{"compound": "Cs2GeCl6", "space_group": "Fm-3m", "method": "DFT (PBEsol)", "heat of formation [eV per atom]": -1.5, "measured": "formation enthalpy = -1451 kJ/mol (single crystal, 298 K)"}
{"compound": "Fe₃Co₃NiPd₂", "space_group": "P31m", "method": "DFT (PBEsol)", "heat of formation [eV per atom]": 0.1}
{"compound": "tetragonal SrTiO₃", "method": "DFT (PBE)", "heat of formation [eV per atom]": -3.2, "measured": "SrTiO3 (Pm-3m): formation enthalpy = -1672.4 kJ/mol (298 K)"}
{"compound": "Ag₆LiInS₄", "space_group": "I222", "method": "DFT (PBEsol)", "heat of formation [eV per atom]": -0.2}
{"compound": "Ga₄As₃Sb", "space_group": "Cm", "method": "SevenNet-l3i5 (machine-learned potential)", "heat of formation [eV per atom]": -0.3}
{"compound": "Bi₂BrI₅", "space_group": "Cm", "method": "r²SCAN+rVV10", "remark": "doubtful: it includes the strain energy of another functional's geometry", "heat of formation [eV per atom]": -0.8}
{"compound": "TiNbCu₂", "space_group": "P4mm", "method": "WC", "remark": "doubtful: it includes the strain energy of another functional's geometry", "heat of formation [eV per atom]": 0.0}
{"compound": "Ag2CuNiAu4Sn4", "space_group": "C2/m", "method": "DFT (PBE)", "heat of formation [eV per atom]": -0.1}
{"compound": "NaLiSi₄N₆", "space_group": "Cm", "method": "DFT (PBE)", "remark": "doubtful: it includes the strain energy of another functional's geometry", "heat of formation [eV per atom]": -1.1}
{"compound": "Y₂ScAlO₆", "space_group": "R3", "method": "DFT (PBE)", "remark": "doubtful: it includes the strain energy of another functional's geometry", "heat of formation [eV per atom]": -3.4}
{"compound": "Cs₃RbH₄", "space_group": "Pm-3m", "method": "SCAN", "remark": "doubtful: it includes the strain energy of another functional's geometry", "heat of formation [eV per atom]": -0.3}
{"compound": "InAlSTe", "space_group": "C2", "method": "PET-OMAD-S (machine-learned potential)", "heat of formation [eV per atom]": -0.4}
{"compound": "MgCdSi2As4", "space_group": "I-4", "method": "PET-MAD-S 1.6 (machine-learned potential)", "heat of formation [eV per atom]": -0.3}
{"compound": "K₂NaAlH₆", "space_group": "Fm-3m", "method": "DFT (r2SCAN)", "heat of formation [eV per atom]": -0.3}
{"compound": "In₅P₃Sb₂", "space_group": "Imm2", "method": "DFT (PBEsol)", "heat of formation [eV per atom]": -0.1}
{"compound": "Nb4P4Se3S", "space_group": "C2", "method": "DFT (PBEsol)", "heat of formation [eV per atom]": -0.9}
{"compound": "In₂CS", "space_group": "P3m1", "method": "rSCAN", "remark": "doubtful: it includes the strain energy of another functional's geometry", "heat of formation [eV per atom]": 0.1}
{"compound": "Sn₂Ge₆TeSSe₆", "space_group": "Cm", "method": "PET-MAD-S 1.6 (machine-learned potential)", "remark": "doubtful: it includes the strain energy of another functional's geometry", "heat of formation [eV per atom]": -0.2}
{"compound": "PdPtS₂", "space_group": "P2/m", "method": "DFT (PBE)", "heat of formation [eV per atom]": -0.4}
{"compound": "3C-SiC", "space_group": "F-43m", "method": "PBE+D3(BJ)", "heat of formation [eV per atom]": -0.3, "measured": "formation enthalpy = -65 kJ/mol (cubic)"}
{"compound": "SbVC₂", "space_group": "R3m", "system": "two-dimensional (2D) nanosheet, 1 layer", "method": "DFT (LDA)", "remark": "doubtful: it includes the strain energy of another functional's geometry", "heat of formation [eV per atom]": 0.9}
{"compound": "SnSi₃", "space_group": "P1", "method": "DFT (PBEsol)", "heat of formation [eV per atom]": 0.2}
{"compound": "HfZrN₂I₂", "space_group": "R3m", "system": "two-dimensional (2D) nanosheet, 1 layer", "method": "DFT (LDA)", "remark": "doubtful: it includes the strain energy of another functional's geometry", "heat of formation [eV per atom]": -2.0}
{"compound": "YAgSi", "space_group": "P-62m", "method": "PET-MAD-S 1.6 (machine-learned potential)", "heat of formation [eV per atom]": -0.7}